Simulation summary

formula, case, theory, remark, initial-state O 1s binding-energy shift (relative to its element's mean in the defect-free film) [eV], initial-state O 1s binding-energy shift (relative to the same atom without the defect) [eV]
amorphous InGaZnO4, "O atom (bonded to 2 In, 1 Ga and 1 Zn; 3.11 Å from the defect) at an O vacancy (charge 0; the missing O was bonded to 2 In and 2 Zn; nearest metals In at 1.7 Å, Zn at 1.8 Å, In at 2.4 Å, Ga at 3.0 Å and Zn at 3.5 Å)", r²SCAN, not checked against measurements; a learned potential made the glass; includes a lasting rearrangement of the glass; with the core hole its sign may differ, 0.13, -0.11